Computed values

Crystal  Symmetry  Functional  Bulk modulus [GPa]  measured
LaZn2As2  P-3m1  SevenNet-0 (machine-learned potential)  67  -
wurtzite CdO  -  CHGNet 0.3.0 (machine-learned potential)  93  CdO (Fm-3m): bulk modulus = 140 GPa
Ti4NbW3Cu4  I4mm  PET-OMat-S (machine-learned potential)  165  -
Ge2SnTe4  C2/m  SevenNet-0 (machine-learned potential)  29  -